Calculated properties

formula & space group & system & theory & ionization potential [eV] \\
\hline
Au$_3$Bi$_4$La$_3$ & I$\bar{4}$3d, no. 220 & (211)-oriented surface, top layer Au, then Bi, from the bulk band edges & r²SCAN+rVV10 & 4.70 \\
NiMn4O8 & C2/m & (100) surface, ending in O over NiMn2O2, from the bulk band edges & r²SCAN+U & 5.75 \\
rutile F$_2$Mn & - & (100)-oriented surface, top layer F, then Mn, from the bulk band edges & r²SCAN+U & 7.04 \\
Ba$_2$LaNbO$_6$ & C2/m, no. 12 & (11$\bar{1}$)-oriented surface, top layer O, then LaNbO$_2$, from the bulk band edges & DFT-HSE06 & 5.90 \\